Calculated properties

1. beryllium zinc sulfide (BeZnS2), slab cut parallel to the (010) plane, thickness ≈ 12 Å, indexed as {10-10} in the underlying hexagonal cell, Te substituted for the outermost S: GGA-PBEsol mean distance to the closest neighbouring atom 2.185 Å, height difference Δz between the highest and lowest atoms 11.49 Å, minimum distance d_min from a substitution site to any atom in the rest of the slab 2.387 Å
2. Ca-Pt-Ga compound CaPtGa2 (Cmcm), (0 0 1) facet, 10.4 Å slab: r2SCAN meta-GGA mean distance to the closest neighbouring atom 2.624 Å, z_max − z_min of the slab's atomic positions 9.538 Å, minimum interatomic distance 2.519 Å
3. hafnium titanium nitride (HfTiN2) (R-3m), (11-20) facet, 7.7 Å slab: r2SCAN meta-GGA mean distance to the closest neighbouring atom 2.065 Å, z_max − z_min of the slab's atomic positions 6.151 Å, minimum interatomic distance 1.998 Å
4. half-Heusler BiPdYb(1 1 0) slab, 11.7 Å slab: r2SCAN meta-GGA mean distance to the closest neighbouring atom 2.824 Å, z_max − z_min of the slab's atomic positions 9.626 Å, minimum interatomic distance 2.747 Å
5. cerium rhodium germanide (CeRh2Ge2) (I4/mmm), (1 0 0) facet, 4.1 Å slab: GGA-PBEsol mean distance to the closest neighbouring atom 2.524 Å, z_max − z_min of the slab's atomic positions 3.156 Å, minimum interatomic distance 2.452 Å
6. Sr-Cu compound Sr2Cu (I4/mmm), (1 0 0) facet, 9.5 Å slab: r2SCAN meta-GGA mean distance to the closest neighbouring atom 3.170 Å, z_max − z_min of the slab's atomic positions 7.661 Å, minimum interatomic distance 3.068 Å
7. calcium palladium indium germanide (Ca3Pd2In3Ge) (P-62m), (10-10) facet, 13.1 Å slab: r2SCAN meta-GGA mean distance to the closest neighbouring atom 2.861 Å, z_max − z_min of the slab's atomic positions 11.68 Å, minimum interatomic distance 2.713 Å
8. Ca-La-Au compound Ca2LaAu2, slab cut parallel to the (101) plane, ≈8-Å-thick layer with the outermost Ca substituted by Sr, indices in the ordered crystal's lattice basis: GGA-PBEsol mean distance to the closest neighbouring atom 2.937 Å, height difference Δz between the highest and lowest atoms 7.149 Å, minimum distance d_min from a substitution site to any atom in the rest of the slab 3.174 Å
9. Bi2S3Sb4Te6 (Cm), ultrathin sheet, 1-layer-thick film: HSE06+D3 mean distance to the closest neighbouring atom 2.852 Å, height difference Δz between the highest and lowest atoms 7.478 Å, lattice parameter a 4.155 Å, unit-cell parameter b 21.58 Å
10. lutetium phosphate (LuPO4) (I41/a), (0 0 1) facet, 13.7 Å slab: HSE06 hybrid DFT mean distance to the closest neighbouring atom 1.666 Å, z_max − z_min of the slab's atomic positions 12.75 Å, minimum interatomic distance 1.531 Å
11. zirconium nitride (Zr2N) (P-3m1), (10-10) facet, 11.3 Å slab: r2SCAN meta-GGA mean distance to the closest neighbouring atom 2.231 Å, z_max − z_min of the slab's atomic positions 9.982 Å, minimum interatomic distance 2.130 Å
12. Ca4BiTe2I (I4/mmm), (100) surface, 15.8 Å film: HSE06 hybrid DFT mean distance to the closest neighbouring atom 3.135 Å, z_max − z_min of the slab's atomic positions 13.32 Å, minimum interatomic distance 3.049 Å
13. V-Fe-Ga compound V2FeGa (Ama2), (1 1 0) facet, 9.3 Å slab: GGA-PBEsol mean distance to the closest neighbouring atom 2.321 Å, z_max − z_min of the slab's atomic positions 7.982 Å, minimum interatomic distance 2.207 Å
14. W-Mo-Cr compound WMo2Cr (F-43m), (1 1 0) facet, 6.5 Å slab: r2SCAN meta-GGA (remark: doubtful) mean distance to the closest neighbouring atom 2.628 Å, z_max − z_min of the slab's atomic positions 4.341 Å, minimum interatomic distance 2.586 Å
15. V-Fe-Ni-Sn compound V2FeNiSn2 (I-42d), (1 1 0) facet, 8.1 Å slab: GGA-PBEsol (remark: doubtful) mean distance to the closest neighbouring atom 2.343 Å, z_max − z_min of the slab's atomic positions 6.789 Å, minimum interatomic distance 2.157 Å
16. RuRh4Pt4 (I4/mmm), (100) surface, 12.2 Å film: r2SCAN meta-GGA mean distance to the closest neighbouring atom 2.625 Å, z_max − z_min of the slab's atomic positions 10.75 Å, minimum interatomic distance 2.555 Å